Calculated properties

TaCo$_4$Al$_5$ in #123 (-0.5% isotropic strain within the (001) plane) was studied in r2SCAN+rVV10, where its V/N equals 12.1 Å³ per atom.

Within MACE-MPA-0 (machine-learned potential), CaLaAu2Pb2 in P-3m1 is found to have a Hill shear modulus of 23.61 GPa, a VRH Young's modulus of 61.30 GPa, an elastic tensor component C$_{11}$ of 103.7 GPa, an elastic tensor component C$_{12}$ of 52.53 GPa, an elastic tensor component C$_{13}$ of 30.15 GPa and an elastic tensor component C$_{33}$ of 55.69 GPa.

Ag$_2$ZnSiS$_4$ in #7 (uniaxially strained by +1.5% along [010]) was studied in PET-OMAD-S (machine-learned potential), where its strain energy E$_s$ equals 0.820 meV atom⁻¹ and its tension-positive uniaxial stress equals 0.863 GPa.

Cs$_6$OSe$_2$ in #164 (under 0.5 GPa) was studied in GGA-PBEsol, where its electron effective mass m* equals 0.31 m0.

Within SOGGA, h-WO$_3$ in #191 ([1-100], [0001] shear strain component = +3.38%) (remark: doubtful) is found to have a hole eff. mass (directional harmonic avg.) of 1.849 m0.

Within GGA-PBEsol, Sc$_6$ZnS$_2$ in #189 (P-62m chemical order, 67% hetero-pairs) is found to have an E$_{form}$ of -0.86 eV atom⁻¹.

Within PET-MAD-S 1.6 (machine-learned potential), Ti$_3$MoAl$_2$ in #65 ((100) in-plane biaxial strain of +3%, no out-of-plane cell relaxation) is found to have a strain energy E$_s$ of 25.18 meV atom⁻¹ and an average of the two in-plane principal stresses (tension taken as positive) of 7.869 GPa.

Within TASK, Sr3AsClBr2 in P4/mmm (+0.5% biaxial strain in the (001) plane) is found to have a hole eff. mass (directional harmonic avg.) of 0.522 m0.

ordered K$_2$PtTe$_{1.5}$Se$_{0.5}$ in #8 (+1.6% isotropic strain within the (100) plane) was studied in GGA-PBEsol (remark: doubtful), where its hole eff. mass (directional harmonic avg.) equals 1.454 m0.

In$_5$GaP$_3$Sb$_3$ in #156 (uniaxially strained by +1.2% along [0001]) was studied in PET-MAD-S 1.6 (machine-learned potential), where its V/N equals 29.3 Å³ per atom.

GaAl4N5 in I4/m (-1.5% uniaxial strain along [100]) was studied in mTASK, where its hole eff. mass (directional harmonic avg.) equals 0.581 m0.

ordered Ba$_{0.25}$Ca$_{0.75}$S in #65 was studied in BLYP, where its bulk modulus K equals 49 GPa.

Pd$_4$Ag$_5$ in #12 was studied in HSEsol, where its theoretical bandgap equals 0.00 eV.

Sc3SnP2 in P63/mmc was studied in optB88-vdW, where its near-Fermi-level density of states (DOS, window half-width ≈ 0.4 eV) equals 0.291 states/eV per atom.

Mn3Ge in Pm-3m (+1.5% uniaxial strain along [001]) was studied in GGA-PBEsol, where its crystallographic density D$_x$ equals 8.482 g/cc, its mean distance to the closest neighbouring atom equals 2.524 Å, its minimum distance from Mn to its nearest neighbors equals 2.524 Å, its d$_{max}$ from Mn to its first coordination shell equals 2.552 Å and its mean lateral strain ε$_{lat}$ equals -0.641 %.

Within SevenNet-0 (machine-learned potential), Be$_3$HgS$_4$ in #215 is found to have a bulk modulus K of 72 GPa.

AgTeS$_2$ in #31 (under 4 GPa) was studied in TASK, where its near-Fermi-level density of states (DOS, window half-width ≈ 0.2 eV) equals 0.200 states/eV per atom.

UAuCu$_4$ in #216 (uniaxially strained by +2.4% along [001]) was studied in GGA-PBEsol (remark: not the ground state; doubtful: a reported test of magnetic order or of stability may not show what is said of it), where its magnetic moment per atom equals 0.21 μB/atom.

Within Stillinger-Weber (force field), ordered Cd$_{0.2}$Zn$_{0.8}$S$_{0.6}$Se$_{0.4}$ in #119 is found to have a bulk modulus K of 75 GPa.

Within GGA-PBEsol, Sc$_4$SbTe$_4$ in #87 is found to have an E$_{form}$ of -1.13 eV atom⁻¹.

Within r²SCAN, Ti7Mn2 in C2/m (-0.8% biaxial strain in the (001) plane) is found to have a unit cell dimension a of 9.995 Å, a b-axis length of 3.016 Å, a length of lattice vector c of 9.652 Å, a crystallographic density D$_x$ of 5.367 g/cc, a mean distance to the closest neighbouring atom of 2.516 Å and a minimum distance from Ti to its nearest neighbors of 2.457 Å.

Within DFT-LDA, Y3Ag2Al7 in R-3m (remark: doubtful: it includes the strain energy of another functional's geometry) is found to have an E$_{form}$ of -0.50 eV atom⁻¹.

Within GGA-PBEsol, UCu2P2 in P-3m1 (+0.75% biaxial strain in the (10-10) plane) (remark: doubtful) is found to have a magnetic moment per atom of 0.40 μB/atom.

Within r²SCAN, MgCd2Zn4Te7 in R3m is found to have a hole eff. mass (directional harmonic avg.) of 0.316 m0.